Task: estimate the LAK on r²SCAN geometries result for an O atom (bonded to 3 In and 1 Zn; 3.35 Å from the defect) at interstitial H (charge -1; as a hydroxyl; nearest metals Ga at 2.4 Å, In at 2.6 Å, Ga at 2.7 Å, Zn at 2.8 Å and In at 3.3 Å) in InGaZnO4 in the amorphous phase (remark: such values missed their lab check; a learned potential made the glass; it may ionize in a larger cell; metals trap two of the electrons, and in HSE06 such forms are almost never as stable as charge +1).
Answer: quadrupole coupling C_Q of ¹⁷O 3.57 MHz